DFT results

With LAK on r²SCAN geometries, we obtain for an O atom (bonded to 4 In; 2.68 Å from the defect) at an O vacancy holding two H (charge 0; as two H on metals; the missing O was bonded to 1 In and 2 Ga; nearest metals Ga at 1.8 Å, In at 2.1 Å, Ga at 2.9 Å, Ga at 3.0 Å and Ga at 3.3 Å) in amorphous In-Ga oxide (In:Ga = 1:1) (remark: such values missed their lab check; a learned potential made the glass; includes a lasting rearrangement of the glass) a quadrupole coupling C_Q of ¹⁷O of -1.87 MHz.